At the r2SCAN+rVV10 level, Ca2BiF in P4/nmm shows a rigidity modulus of 30 GPa and a tensile modulus of 74 GPa.